Simulation summary

Q: What does DFT (PBEsol) give for the W₂Mo(001) surface (I4/mmm, No. 139) (4.7 Å thick film)?
A: The surface energy σ is 4.51 J m-2.

Task: estimate the r2SCAN meta-GGA result for GaBP₂ (Pmc2₁, No. 26).
Answer: average electron effective mass 0.31 m₀